Q: What does DFT-r2SCAN give for MoVTa2O6 [R3] (remark: doubtful: the cell and its end members may not have kept one structure)?
A: The energy of mixing from V3MoO6 and Ta3MoO6 in the R3 structure is -96.38 meV/atom.